Simulation summary

According to DFT-r2SCAN, Mo self-diffusion along the Σ9 (114)[1-10] symmetric tilt grain boundary in bcc Mo (remark: this method missed its lab check) has an energy required to form a Mo vacancy of 1.67 eV and a Mo self-interstitial atom formation energy of 1.59 eV.
According to DFT-PBEsol, Mo self-diffusion along the coincidence interface of Mo(110) with Ti(0001) (near-coincidence match 15:14, rotated through 0.4°, Ti layer strained in plane by 1.4% and -0.6%) (remark: the same calculation in r2SCAN missed its lab check; an idealized interface; metastable, as the host can rebuild around the defect) has an energy required to form a Mo vacancy of 2.69 eV.